DFT results

With MN12-L, we obtain for Ag4HF3 (Pm-3m, No. 221) a hole eff. mass (directional harmonic avg.) of 0.618 m0.
Calculations on Rb2CdGeO4 (I-4, No. 82) with DFT (PBEsol) (remark: doubtful) yield a hole eff. mass (directional harmonic avg.) of 3.773 m0.
With GFN1-xTB (tight binding), we obtain for willemite-II silicon nitride (+1.5% biaxial strain in the (001) plane, other dimensions held) (remark: doubtful) a hole eff. mass (directional harmonic avg.) of 2.435 m0.
With mTASK, we obtain for Mg8SeTe7 (Pmm2) (+4.5% uniaxial strain along [010], other dimensions held) a hole eff. mass (directional harmonic avg.) of 0.623 m0.
With r2SCAN+D3(BJ)-ATM, we obtain for C28H12F4N4O2S2 (P-1, No. 2) (at 3 GPa) (remark: doubtful) a hole eff. mass (directional harmonic avg.) of 0.990 m0.
Calculations on AgRhGeS4 (Imma, No. 74) with DFT (PBEsol) yield a hole eff. mass (directional harmonic avg.) of 0.601 m0 and a median ħω of optical transitions of 3.338 eV.
With rSCAN, we obtain for YCoZn4 (F-43m) (remark: doubtful: the gap is so narrow that the bands may be inverted) a hole eff. mass (directional harmonic avg.) of 0.192 m0.
Calculations on Hf3ZrO8 (Cc, No. 9) with DFT (PBEsol) yield a hole eff. mass (directional harmonic avg.) of 1.028 m0 and a total energy with respect to the Pm-ordered phase of -0.077 meV/atom.